At the r2SCAN meta-GGA level, calcite-type AlBO₃ [R3̄c, no. 167] (species: O2) shows a ΔE for O₂ release of 8.32 eV per molecule and a mass of O₂ liberated in step 1 per unit mass of starting material of 12.4 %.